Calculated properties

Task: estimate the PBEsol result for an atomically thin sheet of BiSbSeTe₂ (remark: doubtful).
Answer: ionization potential 5.00 eV

Task: estimate the PBEsol result for an atomically thin sheet of VReTe₄.
Answer: ionization potential 4.77 eV

Task: estimate the PBE result for an atomically thin sheet of Mo₂SSe₃ (uniaxial strain of -1.5% parallel to the shortest primitive vector) (remark: doubtful).
Answer: ionization potential 5.26 eV

Q: What does PBE give for an atomically thin sheet of scandium(III) chloride (ScCl₃) (using the FeCl₃ cell parameters)?
A: The ionization potential is 8.02 eV.